Simulation summary

crystal	space group	theory	remark	highest optical phonon frequency at Γ [cm^-1]
HfMoN2	Pnnm	PET-MAD-S 1.6 (machine-learned potential)	without LO-TO splitting	624
tetragonal BaRu₂Sb₂	I4/mmm	r²SCAN	without LO-TO splitting	243